Calculations on Cd₂Hg₂ZnTe₅ (space group R3m, rhombohedral) with DFT (LDA) (remark: doubtful: it includes the strain energy of another functional's geometry) yield a formation energy of -0.2 eV per atom.
With DFT (PBE), we obtain for perovskite lanthanum indium oxide a formation energy of -2.5 eV per atom.